Computed values

Formula  Space group  System  Method  Result
KMoO3  Pm-3m  -  HSE06  mass density 5.13 g cm⁻³
NaZnAs  F-43m  -  HSE06  calculated band gap 0.77 eV
Sc3MgCo2  P4/mmm  -  r2SCAN  energy of antiparallel relative to parallel spins with identical cell and atomic positions 15.0 meV per magnetic atom; shift in FM stabilisation energy relative to antiparallel order for each 1% of volume expansion 1.48 meV per magnetic atom; ratio of magnetic moment magnitudes, parallel to antiparallel spin order 1.04; (V_↑↑ − V_↑↓)/V_↑↓ 0.60 %
Ca4Mg4Co3H19  R3  -  an optimally tuned hybrid (PBE-based)  calculated band gap indirectness (E_dir − E_g) from the optimally tuned hybrid 0.00 eV; short-range HFX fraction α_SR (tuned) 12.6 %; WF spread Ω for the orbital used to tune the hybrid 4.22 Å²
Li2BaMg2Ge2  R-3m  -  r2SCAN  enthalpy of formation -0.51 eV per atom
Mn2Fe7Co8B2  Cmmm  -  PBE  net magnetization 1.93 μ_B/atom
Hf4NiCu  I422  -  PBE  B_0 127 GPa
AlNbWO7  R3  -  r2SCAN  calculated band gap 4.26 eV
GdZnGa  P63/mmc  -  r2SCAN  B_0 77 GPa
RbInH2  Cmcm  -  HSE06  enthalpy of formation -0.18 eV per atom
Li7Nb7O8S6  P3  start: r²SCAN  G0W0@r²SCAN  smallest vertical quasi-particle gap at the G₀W₀ level with an r²SCAN reference 1.84 eV; offset of the smallest direct gap above the band gap in G0W0 starting from r2SCAN 0.20 eV
Hf6Ti7B16  Imm2  -  PBEsol  PBEsol (∂P/∂T)_V at 300 K 3.74 MPa/K